Simulation summary

Calculations on In on Ga's site next to a vacancy of N in wurtzite GaN in P63mc (charge +2, spin 1/2, about Cs symmetry, nucleus: Ga with 4 N at 1.92 to 2.01 Å, 5.19 Å from the atom with the most spin) with PBEsol on HSE06 geometries yield a ⁶⁹Ga nuclear quadrupole coupling eQV_zz/h of 19.0 MHz and a Voronoi spin population of the atom of 0.004 electrons.